r²SCAN+rVV10 gives Fm-3m ThN(100) on I4/mcm Ba3TiS5(001) a shortest nearest-neighbor distance across the interface of 2.90 Å and an interfacial dipole shift of -1.21 eV.

r²SCAN+rVV10 gives fcc Au(111) deposited on fluorite ThO₂(111) a shortest nearest-neighbor distance across the interface of 2.32 Å and an interfacial dipole shift of 1.12 eV.